Compound  Functional  Remark  BDE at 0 K [eV]
SiHBr → SiBr + H (gas phase)  ωB97M-V//ωB97X-D3(BJ)  not checked against measurements  3.12
SnCl4(PH3) → SnCl3(PH3) + Cl (gas phase)  r²SCAN-D4//ωB97X-D3(BJ)  not checked against measurements  3.36